{"compound": "amorphous In-Zn oxide (In:Zn = 1:2)", "system": "In atom (bonded to 4 O at 2.05 to 2.23 Å), defect-free, quenched sample 5", "method": "LAK on r2SCAN geometries", "remark": "such values missed their lab check, which had only other elements; a learned potential made the glass", "indium-115 quadrupolar coupling C_Q [MHz]": 252}
{"compound": "baddeleyite (zirconium oxide)", "system": "Sr_Zr–Cl_O pair, charge -2, spin 1/2, on the O site with 3 Zr at a mean 2.09 Å, about C1 symmetry, nucleus: Cl with 2 Zr at 2.45 to 2.49 Å, 2 O at 2.60 to 2.68 Å and 1 Sr at 2.74 Å, part of the defect, 2.49 Å from the atom with the most spin", "method": "r2SCAN on HSE06 geometries", "Voronoi spin population of the atom [electrons]": 0.013}
{"compound": "bulk InAs (F-43m) in which 3.12% of the arsenic sites are occupied by tin (impurity density 5.6×10²⁰ cm⁻³)", "system": "ordered doping with neutral centers, lattice parameters constrained to undoped r2SCAN+rVV10 values, excluding spin-orbit coupling", "method": "LAK on r2SCAN geometries", "remark": "not checked against measurements", "ε_v − ε_F for the undoped host with a jellium background at matched hole concentration [eV]": 0.175}
{"compound": "silicon vacancy (V_Si) in the vicinity of the Si(111)-Si3N4 interface", "system": "1.7 Å on the Si side of interface 1, site bonded to 4 Si atoms", "method": "HSE06 hybrid DFT", "remark": "one site in one model", "total spin magnetisation in charge state -2 [μ_B]": 0.00, "minimum Si–Si distance across the vacancy (q = -2) [Å]": 2.52}
{"compound": "CaF2", "space_group": "Fm-3m", "system": "Ar migration by the interstitial mechanism, path: the lowest for long-range travel, charge 0", "method": "r2SCAN meta-GGA", "remark": "not checked against measurements", "migration barrier at a hydrostatic volumetric strain of -1.5% [eV]": 1.053, "migration barrier at a hydrostatic volumetric strain of +1.5% [eV]": 0.998, "E_m at -2% biaxial (001) in-plane strain, most favourable orientation [eV]": 1.043, "E_m at +2% biaxial (001) in-plane strain, most favourable orientation [eV]": 0.939, "migration energy at -1% strain under uniaxial stress along [110], most favorable orientation [eV]": 0.975, "migration energy at +1% strain under uniaxial stress along [110], most favorable orientation [eV]": 0.964}
{"compound": "organosilicate glass (SiCOH) with one methyl group to each Si (modelled as Si22C22O33H66)", "system": "reaction Si-CH3 + CH3OH → Si-OCH3 + CH4 of one molecule with one Si-CH3 bond, at one 1.85 Å bond picked for a low product, with the attacked Si bonded to 3 O and 1 C, and the leaving C to 3 H and 1 Si at angles of 111°, 111° and 112° to the bond", "method": "PBE0-D3(BJ) on r2SCAN+rVV10 geometries", "remark": "the glass is a bond-switching model", "calculated zone-center band gap of the bare supercell before adding the molecule [eV]": 7.66, "calculated reactant-state energy gap of the cell at the Gamma point (molecule alongside) [eV]": 7.58, "calculated gamma-point energy gap of the simulation cell at the TS geometry [eV]": 7.17, "calculated band gap E_g of the simulation cell (Γ point, product) [eV]": 7.71}
{"compound": "densified amorphous SiO2 network", "system": "reaction Si-O + H2 → Si-H + H-O of one molecule with one Si-O bond, local geometry of one site selected for a low transition state: Si–O 1.65 Å, Si–O–Si 124°, 4 O nearest neighbours at the attacked Si, 2 Si at the leaving O", "method": "r2SCAN on r2SCAN+rVV10 geometries", "remark": "barely checked against measurements; the glass is a bond-switching model; probably about 0.2 eV too low, to judge by coupled cluster on molecules", "transition state energy E_TS (referenced to the free gas and pristine glass) [eV]": 1.90, "reaction barrier measured from the molecule's most stable state beside the bond [eV]": 1.45}
{"compound": "interstitial O near the a-SiO2/a-InGaZnO4 interface (model 2)", "system": "distance to interface 2 = 5.2 Å, in a-InGaZnO4, CN(O) = 1 at q = +2, CN(Si) = 1 and CN(Zn) = 2 at q = -2", "method": "HISS", "remark": "one site in one model; shallow levels aren't counted; the defect moves or rebonds away from this site; its depth differs with its charge", "thermodynamically stable charge state with E_F at the valence band maximum of amorphous InGaZnO4 [e]": 2, "stable charge state with the Fermi level at the conduction band minimum of a-InGaZnO4 [e]": -2}
{"compound": "4H-carborundum", "system": "Ge_Si–Al_Si pair, hexagonal–hexagonal Si site pair, spin magnetic moment per defect of 1 μB at charge 0 and 0 μB at charge -1", "method": "DD-r2SCAN", "remark": "the pair isn't bound at some charges", "(1−/0) level relative to the valence band maximum [eV]": 0.30, "(1−/0) level's depth below the conduction band minimum [eV]": 3.20}
{"compound": "sapphire (aluminium oxide)", "system": "Mg_Al–C_Al pair, q = +1, S = 1/2, approximately C1 symmetry", "method": "DD-PBE0 on HSE06 geometries", "integrated spin density summed over all Al sites [electrons]": -0.01, "integrated spin density summed over all C sites [electrons]": 0.00, "integrated spin density summed over all Mg sites [electrons]": 0.00, "integrated spin density summed over all O sites [electrons]": 1.01}
{"compound": "N2H4* → 2 NH2* on F-precovered Ru(0001) (11.8 F/nm²)", "system": "lateral cell area: 1.02 nm²", "method": "harmonic transition-state theory on RPBE//rev-vdW-DF2", "lg(k_fwd/s⁻¹) at 200 °C": -2.9, "lg(k_fwd/s⁻¹) at 300 °C": 0.0, "lg(k_fwd/s⁻¹) at 400 °C": 2.1, "log10 of the reverse reaction rate per site in s⁻¹ at unit coverages and 300 °C": 5.1}
{"compound": "metal-ferroelectric-metal stack of (001)-oriented P4mm BaTiO3 and Ir(001) electrodes at zero bias", "system": "17-cation-plane film with BaO termination, fcc Ir electrodes coherently strained to the film, sharp interfaces, single domain", "method": "self-consistent HSE06 on r2SCAN+rVV10 geometries", "remark": "not checked against measurements; carriers spilled into the film in r2SCAN+rVV10, so barriers and fields reflect a pinned band edge, not the interface; a hybrid is unreliable in the metal", "out-of-plane E-field in the film (negative if depolarizing) [MV/cm]": 4.0}
{"compound": "zinc-blende gallium(III) arsenide", "system": "S_As–Be_Ga pair, charge 0, atom: S with 1 Be at 2.29 Å and 3 Ga at 2.47 Å, part of the defect", "method": "r2SCAN ΔSCF", "remark": "such values missed their lab check, which had only other elements; one k-point can split like atoms by about 0.3 eV", "S 2p core-level binding energy shift relative to substitutional S on the As site in charge state +1 [eV]": -0.29, "initial-state term of ΔE_B(S 2p) (reference: S on the As site, defect charge +1) [eV]": -0.36, "core-hole screening contribution to the S 2p binding-energy shift with respect to substitutional S_As with charge +1 [eV]": 0.07}
{"compound": "bare Cu(110) facet", "system": "reaction CoCp(CO)2 → Co(C5H5)(CO)* + CO* (dissociative adsorption), lateral cell area of 1.08 nm²", "method": "r2SCAN+rVV10", "remark": "not checked against measurements", "energy change on going from the separated reactants to the product [eV]": -2.21, "reaction energy at the most stable site found, from separated reactants to product [eV]": -2.29}
{"compound": "diamond cubic Si", "space_group": "Fd-3m", "system": "N on Si's site next to interstitial Ni, net spin 1 μB at charge 0 and 0 μB at charge -1", "method": "r2SCAN meta-GGA", "total mass-weighted distortion ΔQ (0/-1) [amu^½ Å]": 1.55, "maximum displacement of any atom between the q = 0 and q = -1 geometries [Å]": 0.10}
{"compound": "a-InGaO (In:Ga = 3:1)", "system": "O atom (neighbours Ga at 1.91 Å (which has 4 O), In at 2.21 Å (6 O), In at 2.21 Å (5 O), In at 2.25 Å (5 O)), undefected host, quenched structure no. 8, broadening width 1 eV, energies corrected to reproduce the experimental peak in ZnO", "method": "r2SCAN with a full core hole", "remark": "not checked against measurements; a learned potential made the glass", "O K-edge XANES peak height (absolute cross section, peak 1 of 2) [Mb]": 0.98, "peak absorption cross section at the oxygen K edge (2nd peak out of 2) [Mb]": 0.78}
{"compound": "Si–N scission reaction between F⁻ and a water-solvated silicon nitride cluster (SiF3-NHSiH3)", "system": "4 additional explicit water molecules, 1 M etchant, associative pathway, not the lowest path found", "method": "DLPNO-CCSD(T)/CBS//B3LYP-D4 plus ωB97M-V/SMD solvation", "remark": "this method missed its lab check; ωB97M-V's Si-N barriers are far below those from measured etch rates", "Gibbs free energy barrier at 25 °C (largest rise from the reactants or any preceding minimum) [kJ/mol]": 56.1}
{"compound": "H interstitial in 4:1:1 (In:Ga:Sn) amorphous In-Ga-Sn oxide", "system": "number of atoms: 155, sample index: 2, Fermi level: CBM, reference: ½H2", "method": "r2SCAN meta-GGA", "remark": "a learned potential made the glass; the activation energy is too high, to judge by measurements on In-Ga-Zn oxides", "E_f + E_m (lowest formation energy, long-range migration barrier), q = +1 [eV]": -0.38}
{"compound": "bare Al(111)", "system": "band of the symmetric Al-N stretch of N bonded to two Al and two C (mixed with the motion of the slab's own bonds; one mode per cell) at the reacting site after the step SiMe3* → SiMe2* + Me* (earlier: SiMe3(NMe2) dissociates at its bond to NMe2), 1.1 nm² cell", "method": "DFT (PBEsol)", "remark": "the product may have lower forms", "average length of the stretching bonds [Å]": 2.001}
{"compound": "the reaction RhO(CH2CHCHCH2)* → Rh(CH2CHCHCH2)* + O* on Rh(100)", "method": "RPBE//rev-vdW-DF2", "forward barrier E_a,fwd, referenced to the adsorbed reactant [eV]": 0.08}
{"compound": "step Mo(PF3)* → Mo* + PF3* on the mixed Mo–N-terminated β-Mo2N(001) face", "method": "rev-vdW-DF2", "remark": "this method missed its lab check; further bonds break past the saddle; the top lies below the separated reactants or products", "forward barrier E_a,fwd, referenced to the adsorbed reactant [eV]": 0.17}
{"compound": "β-Ga2O3", "space_group": "C2/m", "system": "Mo on Ga's site, charge +1, spin 1, on the Ga site with 6 O at a mean 2.00 Å, about C1 symmetry, nucleus: Mo with 6 O at 1.94 to 2.11 Å, part of the defect and with the most spin", "method": "DD-PBE0 on HSE06 geometries", "remark": "transition-metal guests' couplings missed their lab check; the orbital term is left out, and may be large", "A_iso(⁹⁵Mo) [MHz]": 88.8, "anisotropic ⁹⁵Mo hyperfine constant b (A∥ = a + 2b) [MHz]": -16.7}
{"compound": "α-antimony tritelluride", "system": "Li_i", "method": "HSE06 hybrid DFT", "remark": "a lower state may be missing; this method missed its lab check", "maximum stable charge state, q_max [e]": 1, "lowest thermodynamically stable charge state [e]": 0.00}
{"compound": "the gas-phase dissociation MnCp(CO)2(PH3) → MnCp(CO)(PH3) + CO", "method": "ωB97M-V//ωB97X-D3(BJ)", "remark": "not checked against measurements; the double hybrid and the other functionals disagree; a ground state's spin is unsure", "bond cleavage energy at 0 K [eV]": 1.70}